[r2SCAN+SOC] Ti5Pd3 intermetallic (P4/mmm), neutral Pd-on-Ti antisite (site 3 of 3), 32-atom cell: electronic DOS in a window of about ±0.4 eV centered on the Fermi energy = 0.991 states/eV per atom
[PBEsol] SrPd4Bi2 intermetallic (I4/mcm): electronic DOS in a window of about ±0.4 eV centered on the Fermi energy = 0.491 states/eV per atom
[PBEsol] TiZrCSe (P63mc), Si replacing C, 1 in 8: electronic DOS in a window of about ±0.4 eV centered on the Fermi energy = 0.304 states/eV per atom
[LDA] Nb6IrNi intermetallic (Pm-3): electronic DOS in a window of about ±0.4 eV centered on the Fermi energy = 0.901 states/eV per atom